Simulation summary

| compound | space group | functional | remark | energy relative to the composition-weighted average of Co3NiGe2 and Co3NiSi2 in their Pm forms [meV atom⁻¹] |
|---|---|---|---|---|
| monoclinic NiCo3SiGe | No. 6 | SCAN | doubtful: it includes the strain energy of another functional's geometry | 11.06 |